Relaxed structures from a DFT study of interstitial H near the interface of Al2O3 on Si(001)

They can include metastable forms and reference structures, such as a clean host or a free molecule. Learned potentials proposed many of the starting structures, and made any amorphous part.

A periodic cell (Al54H5O93Si104, net moment 1 μB), relaxed in r2SCAN:
256
Lattice="10.8885 0 0 0 10.8885 0 0.0498 0.3116 31.9149" pbc="T T T"
O 1.501 4.26 0.018
O 4.18 7.133 0.183
Si 8.389 2.578 0.539
Si 0.27 5.291 0.513
Si 5.168 5.86 0.496
Si 6.021 10.418 0.503
Si 7.809 8.785 0.565
Si 10.722 0.444 0.692
Si 2.599 3.206 0.7
Si 3.099 8.247 0.718
Si 7.214 6.659 1.351
Si 6.885 1.342 1.836
Si 1.413 6.965 1.79
Si 9.618 4.141 1.869
Si 9.515 9.709 1.893
Si 1.445 1.58 1.963
Si 4.135 4.359 2.003
Si 4.284 9.745 1.998
H 6.216 7.519 2.604
Si 8.277 5.576 3.13
Si 2.836 0.201 3.243
Si 5.536 2.848 3.156
Si 0.067 8.327 3.163
Si 8.225 0.157 3.349
Si 0.038 2.858 3.331
Si 2.722 5.678 3.312
Si 5.393 8.47 3.547
Si 6.872 4.253 4.524
Si 9.576 6.98 4.547
Si 4.168 1.565 4.61
Si 1.426 9.697 4.556
Si 9.577 1.523 4.69
Si 1.397 4.27 4.65
Si 4.065 6.977 4.728
Si 6.907 9.719 4.765
Si 5.506 5.587 5.947
Si 0.076 0.145 5.971
Si 5.496 0.21 6.029
Si 2.783 2.902 5.976
Si 8.2 2.924 5.975
Si 0.028 5.638 5.974
Si 8.26 8.297 6.013
Si 2.725 8.365 6.021
Si 1.422 1.52 7.336
Si 4.144 4.257 7.33
Si 9.567 4.269 7.342
Si 6.856 6.944 7.339
Si 9.613 9.688 7.348
Si 6.859 1.571 7.375
Si 1.382 6.989 7.367
Si 4.118 9.71 7.359
Si 2.76 0.165 8.721
Si 8.24 0.171 8.693
Si 0.04 2.882 8.688
Si 5.483 2.921 8.717
Si 2.781 5.616 8.687
Si 8.214 5.609 8.719
Si 0.047 8.347 8.734
Si 5.491 8.326 8.692
Si 4.126 1.535 10.046
Si 1.409 4.25 10.034
Si 6.872 9.689 10.043
Si 9.579 1.525 10.091
Si 6.856 4.255 10.084
Si 4.141 6.961 10.073
Si 9.563 7 10.068
Si 1.4 9.696 10.104
Si 5.525 0.195 11.37
Si 2.747 2.867 11.394
Si 8.183 2.872 11.448
Si 0.047 5.629 11.377
Si 2.766 8.31 11.428
Si 8.209 8.339 11.45
Si 0.032 0.157 11.483
Si 5.538 5.632 11.453
Si 4.165 4.192 12.701
Si 9.545 4.304 12.718
Si 4.187 9.703 12.68
Si 1.407 1.535 12.817
Si 6.835 1.496 12.844
Si 1.384 6.947 12.789
Si 6.903 6.983 12.867
Si 9.524 9.696 12.86
Si 2.823 5.531 14.016
Si 10.844 2.953 14.068
Si 5.526 8.435 14.113
Si 2.855 11.003 14.068
Si 5.45 2.872 14.174
Si 8.272 5.582 14.237
Si 10.878 8.286 14.175
Si 8.151 0.157 14.286
Si 4.147 6.984 15.268
Si 1.446 4.2 15.373
Si 1.437 9.684 15.376
Si 9.498 1.668 15.53
Si 6.827 4.202 15.546
Si 4.101 1.48 15.566
Si 9.598 6.949 15.693
Si 6.766 9.689 15.727
Si 0.459 0.614 16.421
Si 2.161 2.29 16.578
Si 2.669 8.146 16.626
Si 5.682 5.91 16.651
Si 0.518 5.811 16.765
Si 7.971 8.102 17.035
Si 5.589 0.433 17.101
Si 7.953 2.731 17.052
O 1.571 7.024 17.174
O 6.849 6.906 17.298
O 6.962 1.386 17.517
H 0.147 0.323 17.849
H 4.883 5.37 17.768
O 3.599 8.726 17.801
O 2.2 2.354 18.242
O 0.43 5.036 18.207
O 8.519 8.752 18.403
O 8.291 3.348 18.482
O 5.19 0.371 18.739
Al 1.065 3.624 19.25
Al 1.613 0.848 19.285
O 1.501 10.023 19.276
Al 7.023 0.881 19.413
Al 3.742 8.262 19.456
O 8.784 0.606 19.604
O 2.509 4.669 19.586
O 5.444 7.615 19.593
O 0.344 2.049 19.682
O 5.432 4.691 19.821
Al 1.17 6.046 19.751
O 7.931 5.613 19.86
Al 8.65 9.633 19.939
Al 6.268 6.154 20.026
O 2.258 7.47 20.003
O 10.699 7.204 20.093
Al 7.633 3.776 20.151
O 6.586 2.29 20.319
O 6.91 10.16 20.324
Al 0.865 8.777 20.354
Al 4.437 11.084 20.424
O 2.892 1.039 20.512
Al 9.834 1.596 20.631
Al 3.915 4.42 20.566
O 0.287 4.677 20.577
Al 9.131 6.629 20.706
O 4.29 9.388 20.71
O 10.178 9.625 20.806
Al 6.034 8.699 20.977
O 8.088 8.104 21.089
O 9.078 3.13 21.165
O 4.14 3.028 21.622
O 6.113 6.616 21.779
O 5.233 0.722 21.927
O 10.619 0.924 22.045
O 3.415 5.491 21.992
Al 2.817 1.902 22.058
Al 5.856 2.49 22.064
O 6.935 4.05 22.052
Al 10.444 4.426 22.144
O 1.388 9.206 22.111
O 9.092 5.684 22.234
O 1.525 3.108 22.365
Al 10.65 10.026 22.518
Al 4.66 6.458 22.746
O 6.229 9.126 22.743
O 7.377 1.659 22.904
Al 8.214 8.436 22.894
Al 6.679 10.92 22.909
Al 8.333 3.109 22.974
Al 2.18 4.638 22.962
O 0.727 5.597 23.054
Al 7.23 5.567 23.097
O 10.004 8.293 23.177
O 2.187 0.89 23.336
O 3.99 7.953 23.263
O 8.364 10.209 23.256
Al 2.435 8.76 23.409
Al 0.434 1.8 23.511
O 10.077 3.162 23.45
Al 10.909 6.98 23.947
O 5.301 2.715 23.959
O 5.493 5.559 23.979
O 7.661 7.138 23.96
O 10.764 10.806 24.246
O 7.953 4.336 24.308
Al 4.991 9.166 24.278
O 3.001 4.106 24.405
O 5.747 10.814 24.501
O 1.47 7.832 24.573
Al 4.758 4.19 24.693
O 3.213 9.752 24.72
Al 9.149 10.473 24.843
Al 2.157 0.436 25.09
Al 5.087 1.409 25.084
O 1.048 2.045 25.295
O 10.25 6.147 25.355
Al 8.873 5.046 25.592
O 5.72 8.277 25.648
O 3.461 1.568 25.706
Al 7.41 7.666 25.651
O 8.565 9.034 25.702
Al 2.319 3.156 25.843
O 8.575 0.597 26.194
Al 2.005 8.428 26.197
O 7.725 6.081 26.446
O 1.446 10.21 26.438
O 4.481 4.322 26.469
O 1.839 4.904 26.503
O 5.893 2.001 26.554
O 3.475 7.423 26.746
O 9.873 4.205 26.81
Al 0.282 5.729 26.906
Al 3.37 5.687 27.027
Al 7.367 1.358 27.181
O 0.808 7.506 27.183
Al 5.189 8.093 27.415
Al 8.239 9.739 27.368
Al 4.722 2.833 27.652
O 2.724 2.88 27.733
O 7.264 8.273 27.68
Al 0.419 10.842 27.749
Al 9.687 2.962 27.998
O 9.947 9.705 27.964
O 7.977 2.631 28.184
Al 7.623 6.573 28.172
O 7.058 10.873 28.218
O 10.63 1.502 28.344
O 5.668 6.529 28.258
O 4.691 9.405 28.384
O 9.448 6.866 28.529
Al 10.654 8.114 28.489
O 0.526 5.204 28.668
O 4.434 1.332 28.766
O 3.305 5.268 28.805
Al 2.707 1.525 28.947
O 5.609 3.748 28.913
Al 1.91 4.172 28.888
O 1.809 10.92 28.936
Al 5.461 10.734 29.125
O 7.963 5.211 29.301
Al 4.985 5.361 29.36
Al 7.28 3.622 29.525
Al 9.824 5.39 29.617
O 9.926 3.5 29.686
O 1.663 2.673 29.909
O 0.575 8.569 29.893
Al 10.864 2.054 30.186
Al 1.433 9.918 30.382
O 5.715 10.897 30.849
O 5.401 5.44 30.998
O 0.437 0.412 31.053
O 7.549 3.152 31.149
H 8.314 8.979 31.059
O 10.329 6.004 31.154
H 3.467 2.876 31.548
O 2.69 9.565 31.46
O 9.801 1.968 31.87

A periodic cell (Al54H5O93Si104, charge -1), relaxed in r2SCAN:
256
Lattice="10.8885 0 0 0 10.8885 0 0.0498 0.3116 31.9149" pbc="T T T"
Si 10.159 5.762 0.11
O 4.079 7.194 0.122
H 9.102 6.78 0.429
Si 8.337 2.579 0.537
Si 2.8 3.171 0.482
Si 5.117 5.989 0.531
Si 6.021 10.499 0.509
O 0.688 6.461 0.566
Si 10.7 0.48 0.673
Si 3.119 8.392 0.712
Si 7.727 8.842 0.668
Si 6.849 1.394 1.85
Si 1.461 1.692 1.827
Si 9.457 4.259 1.778
Si 1.471 7.156 1.818
Si 6.791 7.051 1.854
Si 9.499 9.755 1.895
Si 4.124 4.38 1.951
Si 4.336 9.809 2.011
Si 2.814 0.279 3.182
Si 5.519 2.91 3.159
Si 0.014 2.987 3.18
Si 8.156 5.631 3.169
Si 0.032 8.392 3.199
Si 8.2 0.2 3.339
Si 2.697 5.695 3.257
Si 5.518 8.348 3.366
Si 9.541 7.005 4.545
Si 1.417 9.779 4.533
Si 4.142 1.608 4.585
Si 9.58 1.619 4.598
Si 1.364 4.312 4.598
Si 6.829 4.287 4.57
Si 4.08 7.016 4.64
Si 6.873 9.705 4.7
Si 0.057 0.229 5.924
Si 2.748 2.943 5.942
Si 5.459 5.634 5.949
Si 0.013 5.671 5.95
Si 5.477 0.221 5.974
Si 8.2 2.956 5.956
Si 8.236 8.337 5.999
Si 2.736 8.409 5.951
Si 1.404 1.565 7.318
Si 6.851 1.58 7.329
Si 4.107 4.29 7.313
Si 9.56 4.303 7.327
Si 1.389 7.031 7.314
Si 6.835 6.982 7.327
Si 4.108 9.737 7.327
Si 9.601 9.743 7.305
Si 2.746 0.194 8.69
Si 8.227 0.2 8.672
Si 0.029 2.919 8.679
Si 5.47 2.941 8.673
Si 8.2 5.643 8.698
Si 2.761 5.655 8.669
Si 0.046 8.391 8.683
Si 5.477 8.361 8.679
Si 4.119 1.56 10.017
Si 1.398 4.285 10.024
Si 9.563 7.037 10.03
Si 6.865 9.718 10.029
Si 9.566 1.553 10.074
Si 6.843 4.276 10.052
Si 4.13 6.99 10.058
Si 1.391 9.724 10.077
Si 5.515 0.224 11.354
Si 2.745 2.895 11.374
Si 8.168 2.898 11.428
Si 0.034 5.664 11.358
Si 5.531 5.653 11.431
Si 2.756 8.34 11.411
Si 8.208 8.363 11.428
Si 0.025 0.182 11.462
Si 4.168 4.211 12.69
Si 9.533 4.33 12.697
Si 4.181 9.728 12.668
Si 6.825 1.521 12.832
Si 1.404 1.557 12.796
Si 1.379 6.972 12.772
Si 6.902 7.001 12.846
Si 9.521 9.718 12.844
Si 10.837 2.973 14.044
Si 2.819 5.551 13.996
Si 2.853 0.142 14.06
Si 5.525 8.454 14.096
Si 5.449 2.893 14.177
Si 8.265 5.598 14.226
Si 10.879 8.311 14.162
Si 8.142 0.175 14.268
Si 1.442 4.214 15.349
Si 4.151 6.996 15.253
Si 1.443 9.702 15.37
Si 9.495 1.681 15.51
Si 4.097 1.502 15.576
Si 6.834 4.213 15.557
Si 9.598 6.967 15.671
Si 6.762 9.709 15.717
Si 0.454 0.628 16.409
Si 2.146 2.311 16.578
Si 5.683 5.925 16.649
Si 2.68 8.159 16.617
Si 0.52 5.827 16.739
Si 7.975 8.117 17.015
Si 5.587 0.449 17.115
Si 7.967 2.727 17.063
O 1.57 7.042 17.142
O 6.85 6.928 17.276
O 6.965 1.392 17.524
H 0.129 0.342 17.835
H 4.89 5.389 17.772
O 3.61 8.715 17.803
O 2.161 2.374 18.241
O 0.444 5.047 18.173
O 8.532 8.76 18.376
O 8.346 3.323 18.491
O 5.19 0.377 18.753
Al 1.604 0.856 19.284
Al 0.994 3.636 19.27
O 1.489 10.032 19.267
Al 7.023 0.857 19.437
Al 3.754 8.237 19.458
O 8.783 0.577 19.609
O 5.448 7.579 19.618
O 0.33 2.036 19.711
O 2.436 4.659 19.659
Al 1.144 6.054 19.748
O 5.352 4.699 19.827
O 7.926 5.56 19.88
Al 8.655 9.585 19.942
O 2.255 7.467 19.989
Al 6.262 6.106 20.071
O 10.694 7.225 20.077
Al 7.706 3.731 20.182
O 6.605 2.289 20.32
O 6.922 10.116 20.312
Al 4.414 0.201 20.448
Al 0.866 8.781 20.353
O 2.869 1.047 20.523
O 0.128 4.732 20.512
Al 3.868 4.409 20.61
Al 9.832 1.536 20.66
Al 9.175 6.535 20.728
O 4.287 9.384 20.697
O 10.18 9.617 20.808
Al 6.03 8.682 20.975
O 8.118 8.047 21.084
O 9.109 3.075 21.203
O 4.124 3.002 21.651
O 6.143 6.579 21.808
O 5.275 0.702 21.914
Al 2.701 1.973 22.037
O 3.434 5.494 22.03
O 10.587 0.878 22.084
Al 5.861 2.482 22.088
O 6.961 4.023 22.067
O 1.382 9.184 22.12
O 1.488 3.267 22.21
Al 10.543 4.344 22.167
O 9.118 5.617 22.272
Al 10.62 9.975 22.533
O 6.227 9.101 22.731
Al 4.7 6.425 22.782
O 7.412 1.63 22.907
Al 8.221 8.377 22.888
Al 6.703 10.897 22.894
Al 8.361 3.089 23
Al 2.207 4.662 23.013
Al 7.259 5.527 23.129
O 0.747 5.607 23.066
O 10.013 8.253 23.192
O 8.377 10.158 23.217
O 2.064 0.979 23.322
O 4.004 7.909 23.272
Al 2.451 8.716 23.401
O 10.108 3.101 23.502
Al 0.32 1.65 23.648
O 5.363 2.717 23.971
O 5.516 5.512 24.005
Al 10.918 6.955 23.991
O 7.66 7.11 23.984
O 7.992 4.307 24.344
Al 5.001 9.163 24.258
O 10.704 10.774 24.276
O 3.001 4.016 24.416
O 5.818 10.792 24.504
O 1.49 7.822 24.601
O 3.261 9.816 24.561
Al 4.758 4.161 24.741
Al 9.079 10.449 24.838
Al 2.214 0.396 25.058
Al 5.132 1.389 25.07
O 1.021 1.943 25.395
O 10.272 6.131 25.399
O 3.489 1.51 25.575
Al 8.89 5.051 25.631
Al 7.375 7.646 25.678
O 5.676 8.249 25.651
O 8.525 9.019 25.694
Al 2.303 3.09 25.898
O 8.537 0.593 26.172
Al 1.964 8.328 26.266
O 1.5 10.129 26.404
O 4.511 4.352 26.503
O 1.814 4.872 26.475
O 7.725 6.067 26.475
O 5.867 1.989 26.575
O 3.437 7.353 26.81
O 9.894 4.235 26.881
Al 0.311 5.655 26.993
Al 3.306 5.588 27.123
Al 7.344 1.34 27.187
O 0.765 7.454 27.239
Al 5.146 8.053 27.428
Al 8.227 9.721 27.369
O 2.849 2.757 27.617
Al 4.702 2.833 27.69
O 7.253 8.257 27.664
Al 0.439 10.832 27.676
O 9.959 9.689 27.919
Al 9.689 2.937 27.999
O 7.971 2.624 28.163
Al 7.599 6.564 28.205
O 7.06 10.853 28.225
O 10.594 1.457 28.307
O 5.674 6.527 28.307
O 4.686 9.384 28.391
Al 10.619 8.107 28.523
O 9.392 6.892 28.638
O 4.452 1.311 28.82
O 0.554 5.286 28.84
Al 2.708 1.548 28.887
O 3.308 5.239 28.904
O 1.788 10.924 28.898
O 5.588 3.751 28.97
Al 5.448 10.721 29.134
O 7.952 5.169 29.296
Al 5.002 5.377 29.439
Al 7.265 3.588 29.511
O 9.932 3.464 29.678
Al 1.877 4.47 29.696
Al 9.786 5.368 29.68
O 1.651 2.623 29.869
O 0.54 8.568 29.927
Al 10.871 2.007 30.122
Al 1.4 9.945 30.354
O 5.738 10.894 30.849
O 0.354 0.404 31.023
O 5.538 5.596 31.05
O 7.51 3.113 31.132
H 8.134 8.833 31.169
O 2.158 4.585 31.415
O 2.659 9.687 31.458
H 3.762 2.552 31.652
O 9.762 1.995 31.898

A periodic cell (Al54H5O93Si104, charge -1), relaxed in r2SCAN:
256
Lattice="10.8885 0 0 0 10.8885 0 0.0498 0.3116 31.9149" pbc="T T T"
O 4.046 7.113 0.102
Si 7.842 8.721 0.345
Si 8.343 2.551 0.526
Si 2.753 3.202 0.486
Si 5.157 5.974 0.543
Si 6.079 10.37 0.467
Si 10.669 0.42 0.691
Si 3.065 8.283 0.695
Si 10.512 6.014 0.809
H 9.493 7.071 1.052
Si 6.843 1.33 1.835
Si 1.449 1.66 1.813
Si 9.471 4.209 1.834
Si 6.834 7.118 1.791
Si 4.136 4.363 1.945
Si 1.432 7.039 1.888
Si 9.41 9.687 1.853
Si 4.316 9.744 1.966
Si 5.527 2.878 3.139
Si 2.82 0.245 3.156
Si 0.027 2.929 3.218
Si 8.128 5.65 3.152
Si 0.03 8.416 3.192
Si 8.215 0.17 3.332
Si 2.736 5.656 3.295
Si 5.524 8.315 3.342
Si 9.549 6.999 4.53
Si 1.414 9.778 4.535
Si 4.145 1.58 4.564
Si 9.569 1.584 4.619
Si 1.37 4.285 4.613
Si 6.829 4.27 4.553
Si 4.098 7.009 4.653
Si 6.865 9.687 4.68
Si 0.059 0.212 5.94
Si 2.76 2.913 5.94
Si 5.471 5.615 5.949
Si 0.01 5.658 5.945
Si 2.733 8.398 5.948
Si 5.478 0.201 5.964
Si 8.197 2.948 5.954
Si 8.232 8.325 5.987
Si 1.408 1.551 7.324
Si 6.848 1.565 7.323
Si 4.114 4.27 7.309
Si 9.557 4.293 7.326
Si 1.387 7.019 7.31
Si 6.843 6.967 7.327
Si 4.108 9.723 7.325
Si 9.598 9.723 7.306
Si 2.75 0.179 8.693
Si 8.226 0.186 8.668
Si 0.029 2.909 8.678
Si 5.472 2.923 8.674
Si 2.763 5.639 8.661
Si 8.203 5.631 8.703
Si 5.478 8.347 8.675
Si 0.044 8.374 8.685
Si 4.12 1.546 10.021
Si 1.399 4.275 10.021
Si 9.564 7.024 10.036
Si 6.864 9.706 10.026
Si 9.566 1.541 10.071
Si 6.843 4.262 10.053
Si 4.131 6.975 10.053
Si 1.391 9.71 10.077
Si 5.517 0.21 11.356
Si 2.743 2.883 11.373
Si 8.171 2.887 11.429
Si 5.529 5.64 11.43
Si 0.037 5.652 11.361
Si 2.756 8.325 11.409
Si 8.207 8.354 11.428
Si 0.024 0.17 11.462
Si 4.162 4.202 12.691
Si 9.536 4.319 12.701
Si 4.181 9.713 12.666
Si 1.402 1.547 12.797
Si 6.828 1.51 12.832
Si 1.379 6.961 12.776
Si 6.901 6.991 12.846
Si 9.521 9.707 12.847
Si 2.817 5.541 14.004
Si 10.838 2.964 14.051
Si 5.524 8.442 14.098
Si 2.852 11.016 14.056
Si 5.447 2.883 14.17
Si 8.266 5.591 14.227
Si 10.876 8.298 14.167
Si 8.145 0.169 14.272
Si 4.148 6.988 15.259
Si 1.441 4.205 15.363
Si 1.441 9.691 15.369
Si 9.496 1.675 15.52
Si 6.828 4.207 15.549
Si 4.099 1.488 15.565
Si 9.597 6.956 15.684
Si 6.765 9.697 15.716
Si 0.457 0.618 16.411
Si 2.154 2.296 16.574
Si 2.674 8.149 16.621
Si 5.681 5.916 16.651
Si 0.518 5.814 16.76
Si 7.972 8.109 17.025
Si 5.589 0.439 17.103
Si 7.957 2.73 17.057
O 1.569 7.03 17.158
O 6.846 6.919 17.288
O 6.962 1.388 17.521
H 0.143 0.328 17.84
H 4.888 5.379 17.774
O 3.601 8.713 17.807
O 2.184 2.355 18.239
O 0.443 5.039 18.203
O 8.519 8.754 18.395
O 8.305 3.334 18.491
O 5.193 0.37 18.744
Al 1.608 0.841 19.285
Al 1.046 3.618 19.259
O 1.489 10.017 19.278
Al 7.022 0.87 19.424
Al 3.744 8.243 19.462
O 8.781 0.59 19.608
O 2.489 4.649 19.623
O 5.441 7.587 19.617
O 0.337 2.036 19.689
O 5.401 4.681 19.841
Al 1.161 6.034 19.766
O 7.926 5.585 19.879
Al 8.647 9.611 19.944
O 2.255 7.457 20.002
Al 6.262 6.124 20.063
O 10.695 7.194 20.099
Al 7.659 3.751 20.173
O 6.591 2.282 20.332
O 6.91 10.14 20.325
Al 0.859 8.768 20.359
Al 4.434 11.083 20.433
O 2.888 1.038 20.51
Al 9.832 1.571 20.641
Al 3.896 4.4 20.603
O 0.243 4.674 20.567
Al 9.139 6.591 20.727
O 4.288 9.384 20.703
O 10.171 9.606 20.81
Al 6.029 8.686 20.983
O 8.089 8.075 21.095
O 9.088 3.104 21.184
O 4.134 3.002 21.652
O 6.123 6.585 21.807
O 5.244 0.706 21.932
O 10.611 0.896 22.048
O 3.413 5.469 22.028
Al 2.78 1.899 22.062
Al 5.86 2.481 22.096
O 6.95 4.032 22.077
O 1.38 9.183 22.114
Al 10.473 4.386 22.166
O 9.104 5.654 22.258
O 1.505 3.121 22.353
Al 10.634 10 22.528
O 6.224 9.106 22.743
Al 4.67 6.424 22.774
O 7.395 1.634 22.91
Al 8.218 8.403 22.903
Al 6.685 10.9 22.906
Al 8.34 3.094 23.002
Al 2.191 4.612 23.016
Al 7.237 5.545 23.136
O 0.735 5.572 23.077
O 10.008 8.263 23.185
O 8.365 10.179 23.237
O 2.135 0.861 23.31
O 3.999 7.928 23.253
Al 2.442 8.725 23.399
Al 0.404 1.737 23.55
O 10.081 3.123 23.475
O 5.364 2.722 23.987
O 5.504 5.531 24.006
Al 10.914 6.955 23.971
O 7.662 7.124 23.989
O 10.719 10.802 24.249
O 7.983 4.326 24.345
Al 4.998 9.151 24.278
O 3.024 4.031 24.423
O 5.782 10.793 24.508
O 1.483 7.81 24.575
O 3.229 9.725 24.691
Al 4.768 4.174 24.754
Al 9.105 10.482 24.84
Al 2.195 0.405 25.066
Al 5.13 1.398 25.094
O 1.046 1.989 25.322
O 10.26 6.151 25.391
O 3.487 1.504 25.596
Al 8.88 5.067 25.636
Al 7.394 7.667 25.684
O 5.694 8.25 25.657
O 8.545 9.046 25.703
Al 2.315 3.111 25.893
O 8.545 0.612 26.193
Al 2.027 8.396 26.199
O 1.825 4.896 26.447
O 1.46 10.186 26.404
O 4.503 4.352 26.517
O 7.708 6.077 26.477
O 5.875 2.01 26.591
O 3.458 7.362 26.801
O 9.891 4.261 26.89
Al 0.33 5.694 26.951
Al 3.305 5.604 27.125
Al 7.359 1.381 27.211
O 0.816 7.508 27.189
Al 5.146 8.062 27.426
Al 8.218 9.761 27.371
O 2.815 2.761 27.63
Al 4.686 2.838 27.705
O 7.269 8.281 27.667
Al 0.418 10.89 27.672
O 9.961 9.732 27.936
Al 9.707 2.986 28.035
O 7.991 2.666 28.192
Al 7.595 6.591 28.203
O 7.058 10.886 28.233
O 10.592 1.503 28.341
O 5.681 6.546 28.322
Al 10.618 8.139 28.414
O 4.683 9.408 28.362
O 9.438 6.879 28.508
O 4.43 1.317 28.812
O 0.593 5.287 28.773
Al 2.684 1.529 28.897
O 3.307 5.244 28.912
O 1.75 10.886 28.914
O 5.597 3.775 28.963
Al 5.441 10.732 29.138
O 7.991 5.222 29.331
Al 7.263 3.64 29.528
Al 4.997 5.394 29.451
Al 9.825 5.405 29.562
O 9.972 3.543 29.723
Al 1.874 4.457 29.691
O 1.646 2.61 29.894
O 0.466 8.456 29.942
Al 10.857 2.021 30.186
Al 1.325 9.894 30.356
H 10.904 7.216 30.651
O 5.669 10.914 30.848
O 0.327 0.361 31.022
O 10.508 6.309 31.015
O 7.528 3.129 31.126
O 5.563 5.57 31.053
O 2.058 4.62 31.432
O 2.572 9.55 31.436
H 3.717 2.629 31.605
O 9.773 1.978 31.867
